Calculated properties

Within HSEsol, the (11-20) TiSiC2 surface (space group P3m1) (8.1 Å thick layer) is found to have a calculated band gap of 1.76 eV.
Neutral antisite As on the Se sublattice (AsSe) (site 1 of 2) in a sheet of As2Se3 (diarsenic triselenide) (simulation box of 30 atoms) was studied in LAK, where its net spin moment of the cell equals 1 μB and its largest spin moment on one atom equals 0.322 μB.
Within PET-OMat-S (machine-learned potential), In2GaN3 (space group Cmc21) is found to have an energy of formation of -0.12 eV per atom.
Within PBE, the (11-20) MgIn2TiN4 surface (space group P-6m2) (5.3 Å thick layer) is found to have an electron affinity of 4.22 eV.
A neutral vacant O site (VO) (next to 1 Si) in Mg4SnSiO8 (space group F-43m) (28-atom supercell, referenced to the pure elements) was studied in SevenNet-0 (machine-learned potential), where its defect formation energy equals 6.45 eV.
An isolated sheet of VCl3 (vanadium trichloride) was studied in HSE06, where its ionization potential equals 7.88 eV.
Within LDA, a neutral vacant N site (VN) in Al6C3N2 (space group R-3m) (33-atom supercell, referenced to the pure elements) (remark: doubtful: it includes the strain energy of another functional's geometry) is found to have a defect formation energy of 4.92 eV.
HfZr3Se7S (space group C2) was studied in GFN1-xTB (tight binding), where its longitudinal speed of sound in a polycrystal equals 3.529 km/s, its transverse speed of sound in a polycrystal equals 1.981 km/s and its elastic Debye temperature equals 221.7 K.
An isolated sheet of 2H-niobium(IV) sulfide (1-layer-thick film) was studied in LDA (remark: doubtful: it includes the strain energy of another functional's geometry), where its energy of formation equals -1.17 eV per atom.
A thin (110)-oriented layer of LiAl (lithium aluminide) (approximately 11 Å thick, with Ag on the outermost Li sites) was studied in r2SCAN, where its work function equals 4.53 eV.
A substitutional N impurity at the O site (NO) in ilmenite-type lithium metaarsenate (sublattice concentration 1/24) was studied in PBEsol, where its lattice constant a equals 4.852 Å, its lattice constant c equals 14.27 Å, its mean distance from the doped site to its 3 nearest neighbours equals 1.953 Å and its change in volume per atom equals 0.650 %.
Within PBEsol, the (010) face of frohbergite (iron ditelluride) (18.5 Å thick layer) (remark: doubtful) is found to have a work function of 4.77 eV.
Within PBEsol, the (11-20) InAl2Sb3 surface (space group P3m1) (8.9 Å thick layer) is found to have a surface energy of 0.53 J/m².
Within WC, D022 niobium trialuminide (space group I4/mmm) is found to have a density of states within about 0.4 eV of the Fermi level of 0.161 states/eV per atom.
Within PET-OMat-S (machine-learned potential), Nb6PbSi (space group Pm-3) is found to have an energy of formation of -0.09 eV per atom.
Within PBEsol, a substitutional As impurity at the S site (AsS) in NiCo2S4 (nickel cobalt sulphide) (space group Fd-3m) (x_As = 12.5%) is found to have a density of states within about 0.4 eV of the Fermi level of 0.431 states/eV per atom.
Within PBE+D3, the (11-20) Al2PAs surface (space group R3m) (7.9 Å thick layer) is found to have an ionization potential of 5.54 eV.
the (010) Te2GeO6 surface (space group P21/c) (6.9 Å thick layer) was studied in PBEsol, where its mean distance to the nearest neighbour equals 1.909 Å, its distance between the film's outermost nuclei equals 4.921 Å and its shortest distance between two atoms equals 1.828 Å.
A neutral vacant Ta site (VTa) in θ-tantalum(III) nitride (36-atom simulation cell, N-rich chemical potentials) was studied in rev-vdW-DF2 (remark: doubtful: it includes the strain energy of another functional's geometry), where its defect formation energy equals 0.74 eV.
Within revPBE, an isolated sheet of Ge6As5P (remark: doubtful) is found to have an electron affinity of 3.67 eV.
Within PBEsol, the (100) surface of GeSi5 (space group Imm2) (3.9 Å film, hydrogen-capped) is found to have a distance between the film's outermost nuclei other than H of 1.934 Å and a shortest distance between two atoms other than H of 2.342 Å.
In the lab, AlN (P63mc) shows an ionisation energy of 9.5 eV (air-exposed epitaxial film, unchanged after sputter and anneal, synchrotron ARUPS). the (110) zincblende aluminium nitride surface (10.9 Å thick layer) was studied in RPBE, where its ionization potential equals 5.53 eV.
Measurements on Si3N4 (phase not stated) find a mean surface energy of 1.8 J/m² (clean powder). the (0001) β-trisilicon tetranitride surface (5.8 Å thick layer) was studied in non-SCC DFTB (tight binding), where its surface energy equals 1.60 J/m².
Within PBEsol, HfSn3Ge2Si2O16 (space group C2) is found to have a density of 6.829 g/cm³, a mean distance to the nearest neighbour of 1.786 Å, a lattice constant a of 6.731 Å, a lattice constant b of 10.65 Å, a lattice constant c of 6.731 Å and a β of the conventional cell of 90.03 °.
Within PW91, the (10-10) YSc2N3 surface (space group P-3m1) (5.6 Å thick layer) (remark: doubtful: it includes the strain energy of another functional's geometry) is found to have a surface energy of 3.15 J/m².
Within PBEsol, the (110) AgNiCuAl surface (space group P4mm) (8.2 Å thick layer) is found to have a surface energy of 1.51 J/m².
In experiments on bulk Nb2O5 (phase not stated), the band gap is 3.4 eV (approximate). The (010) face of Nb2O5 (diniobium pentoxide) (space group Pmmn) (12.9 Å thick layer) was studied in PBEsol, where its calculated band gap equals 1.24 eV.
Measurements on SrSe (Fm-3m) find a band gap of 3.81 eV (NaCl type, single crystal, 2 K, indirect, X conduction band to Γ valence band). rocksalt strontium monoselenide (space group Fm-3m) was studied in GW (G0W0@PBEsol), where its calculated band gap equals 3.35 eV.
the (110) Sn2S3Se surface (space group Imm2) (15.7 Å thick layer) was studied in HSE06@PBE, where its electron affinity equals 5.07 eV.
Within PBE, the (110) chalcopyrite lithium indium ditelluride surface (6.9 Å thick layer) is found to have an ionization potential of 5.48 eV.
the (110) TiTaRe2 surface (space group Fm-3m) (4.5 Å thick layer) was studied in LDA, where its work function equals 4.86 eV.
Within PBEsol, Pb2SSe (space group P4/mmm) is found to have an energy of formation of -0.53 eV per atom.